Computed values

PBE predicts that magnesium acetylide (MgC2) (I4/mmm, tetragonal) has a lowest zone-centre optic mode frequency (negative when imaginary) of 123.2 cm^-1 and a one-third of the trace of the high-frequency dielectric tensor of 4.401.
HSE06@PBE predicts that HfSn3O8 (P-42m) has a calculated band gap of 3.4 eV.
PET-OMat-S (machine-learned potential) gives F12PdPtRb4 (R-3m, rhombohedral) (-1.6% equibiaxial strain in (0001)) an atomic volume of 19 Å3/atom.
r²SCAN+rVV10 gives CN3Ti8 (C222, orthorhombic) (P = 12 GPa) a DOS near E_F (about ±0.4 eV) of 0.440 states/eV per atom.
PET-OMat-S (machine-learned potential) gives Cd3ZnHgSeTe4 (C222) an atomic volume of 34 Å3/atom.
PBEsol predicts that BeHgS2 (P3m1, trigonal) has a lowest zone-centre optic mode frequency (negative when imaginary) of 58.10 cm^-1.
HSE06 predicts that CrO8V3 (Cmmm, orthorhombic) (+0.5% equibiaxial strain in (001)) has a net magnetic moment μ of 0.4 μB per atom.
PBE gives NbO8TaY2 (Pnc2, orthorhombic) (remark: doubtful: it includes the strain energy of another functional's geometry) an E_form of -3.0 eV atom⁻¹.